Q: What does r2SCAN+rVV10 give for glassy Sr0.5Zr0.5O1.5 (remark: a learned potential made the glass)?
A: The optical relative permittivity ε_opt is 3.77 and the static relative permittivity is 16.4.

Q: What does r2SCAN+rVV10 give for glassy Si0.7B0.24Al0.06OxNy (N/(N+O) = 0.17) (remark: a learned potential made the glass; the cells have voids)?
A: The optical relative permittivity ε_opt is 2.46 and the static relative permittivity is 4.54.

Task: estimate the r2SCAN+rVV10 result for glassy Zr0.36Hf0.35La0.29O1.855 (remark: a learned potential made the glass).
Answer: optical relative permittivity ε_opt 4.36 and static relative permittivity 23.4

Task: estimate the r2SCAN+rVV10 result for glassy Ga0.61Sn0.29Hf0.1O1.695 (remark: a learned potential made the glass).
Answer: optical relative permittivity ε_opt 3.90 and static relative permittivity 13.5

Task: estimate the r2SCAN+rVV10 result for glassy Si0.63C0.23H0.14 (ρ = 2.222 g/cm³) (remark: a learned potential made the glass).
Answer: optical relative permittivity ε_opt 11.4 and static relative permittivity 14.2

Q: What does r2SCAN+rVV10 give for glassy In0.68Ga0.32O1.5 (remark: a learned potential made the glass)?
A: The optical relative permittivity ε_opt is 4.26 and the static relative permittivity is 15.8.

Q: What does r2SCAN+rVV10 give for glassy Ge0.32Si0.26Ti0.22Ta0.2O2.1 (remark: a learned potential made the glass)?
A: The optical relative permittivity ε_opt is 3.23 and the static relative permittivity is 9.14.

Q: What does r2SCAN+rVV10 give for amorphous Ti73Al27 oxide (remark: a learned potential made the glass)?
A: The optical relative permittivity ε_opt is 4.93 and the static relative permittivity is 25.2.

Q: What does r2SCAN+rVV10 give for glassy N-Si-H (40 at.% Si and 10 at.% H, balance N, ρ = 2.869 g/cm³) (remark: a learned potential made the glass)?
A: The optical relative permittivity ε_opt is 4.39 and the static relative permittivity is 8.61.

Task: estimate the r2SCAN+rVV10 result for glassy Ti0.56Al0.44O1.78 (remark: a learned potential made the glass).
Answer: optical relative permittivity ε_opt 4.31 and static relative permittivity 17.6

Task: estimate the r2SCAN+rVV10 result for glassy Si0.38H0.35N0.27 (ρ = 2.098 g/cm³) (remark: a learned potential made the glass).
Answer: optical relative permittivity ε_opt 4.84 and static relative permittivity 7.94

Task: estimate the r2SCAN+rVV10 result for glassy Ge27Se47Si5Te21 (remark: a learned potential made the glass).
Answer: optical relative permittivity ε_opt 7.56 and static relative permittivity 11.9

Q: What does r2SCAN+rVV10 give for glassy Si0.71P0.18Y0.11O2.035 (remark: a learned potential made the glass)?
A: The optical relative permittivity ε_opt is 2.34 and the static relative permittivity is 5.05.

Q: What does r2SCAN+rVV10 give for glassy La0.51Nb0.49O1.99 (remark: a learned potential made the glass)?
A: The optical relative permittivity ε_opt is 4.35 and the static relative permittivity is 23.3.

Q: What does r2SCAN+rVV10 give for glassy Al0.4Hf0.36Ta0.24O1.92 (remark: a learned potential made the glass)?
A: The optical relative permittivity ε_opt is 3.86 and the static relative permittivity is 15.8.

Q: What does r2SCAN+rVV10 give for glassy Ge21P9Se70 (remark: a learned potential made the glass)?
A: The optical relative permittivity ε_opt is 6.39 and the static relative permittivity is 8.54.